{"compound": "TaW7", "space_group": "P4/mmm", "method": "r²SCAN+rVV10", "DOS within ~0.4 eV of EF [states/eV per atom]": 0.362}
{"compound": "FrAsSe3", "space_group": "P21", "method": "rMS-RPBEl", "remark": "doubtful: it includes the strain energy of another functional's geometry", "ΔHf [eV atom⁻¹]": -0.48}
{"compound": "ordered Hf0.5Ti0.5Nb0.5Ta0.5C2", "space_group": "P-1", "method": "HSE12+SOC", "remark": "doubtful: it includes the strain energy of another functional's geometry", "mixing enthalpy with respect to C2/m HfNbTi2C4 and C2/m HfNbTa2C4 [meV per atom]": -15.33}
{"compound": "CsLiSeO4", "space_group": "F-43m", "system": "(110) face, 11.5 Å film", "method": "r2SCAN meta-GGA", "γ_surf [J/m2]": 0.28}